Simulation summary

V3InC2 (#194) / r2SCAN / enthalpy of formation: -0.51 eV per atom